Simulation summary

When clean adatom/rest-atom reconstructed Si(111)-(2×2) after uptake of 7.8 HCl/nm² (cell area 1.53 nm²) is calculated with r²SCAN+rVV10 (remark: a rebuilt layer, which a real surface needn't reach; from a provisional projection), the mean H-Si ICOHP (added H bonded to 1 Si) is -6.08 eV and the mean H-Si bond order ICOBI (added H bonded to 1 Si) is 0.92.